Computed values

Crystal, Symmetry, Functional, Result
Hg2Nb3O10Sr2, "I4/mmm, No. 139", r2SCAN+rVV10, polarization contrast in reflectance at 633 nm 12 points
ReN3, Pmmn, DFT (r2SCAN), net spin moment 0.00 μB per atom
AgPd(20-21) surface, "P6_3/mmc, No. 194", DFT (r2SCAN), electron work function 4.72 eV
BiRuTa(110) surface, "F-43m, No. 216", r2SCAN+rVV10, IP 4.22 eV